DFT results

Calculations on NaSnTeI in Pmm2 (gap: G0W0, wavelength: 1064, thickness: 500) with an independent-particle absorption spectrum (r2SCAN+rVV10, shifted to G0W0's gap) yield a calculated absorption onset relative to the band gap of 0.01 eV, a linear absorption coefficient at a wavelength of 1064 nm of 15.10 per μm, a 1064 nm refractive index of 5.12 and a birefringence at a wavelength of 1064 nm of 2.535.
Calculations on AuSiP in R3m with hybrid DFT (HSE06) yield an ion-clamped dielectric constant of 11.08, a lowest zone-centre optical mode frequency of 109 cm^-1 and a highest optical phonon frequency for q → 0 including the nonanalytic term of 565 cm^-1.
Calculations on GaSn2Br4Cl in I4/mcm with hybrid DFT (HSE06) yield a calculated energy gap of 3.30 eV.
Calculations on CaZnOSe in P6_3mc with hybrid DFT (HSE06) yield a calculated minimum direct band gap of 3.24 eV.
Calculations on lithium trifluoroberyllate in Ama2 with r2SCAN, of the electrons alone, at long wavelengths yield a birefringence of 0.015 and a real part of the refractive index of 1.273. Experimentally, LiBeF3 (phase not stated) has a refractive index of 1.35.
Calculations on tetragonal lanthanum orthoniobate with DFT (r2SCAN) yield a total magnetic moment per atom of 0.00 μB/atom.
Calculations on La3TlN in Pm-3m with DFT (PBEsol) yield a mean atomic volume of 25.9 A^3/atom.
With DFT (r2SCAN), we obtain for Ba2LaTaO6 in C2/m a ρ_calc of 7.08 g/cm^3, an E_hull (compound itself excluded from the hull) of -31 meV per atom and an E_coh per atom of 6.68 eV atom⁻¹.
Calculations on Li3Pd2Tl in P4/mmm with DFT (PBE) yield a mean atomic volume of 15.6 A^3/atom.
Calculations on RbCu3Cl4 in C2 with r2SCAN+rVV10 yield a calculated minimum direct band gap of 2.53 eV.
With r2SCAN, of the electrons alone, we obtain for cobaltite (cobalt arsenic sulfide) a real part of the refractive index of 4.307 and a birefringence of 0.022.
With r2SCAN+D4, we obtain for I-gold monobromide in I4_1/amd a ρ_calc of 8.11 g/cm^3 and an E_hull (compound itself excluded from the hull) of 20 meV per atom. As measured, AuBr (tetragonal) has a density of 8.2 g/cm³ (298 K).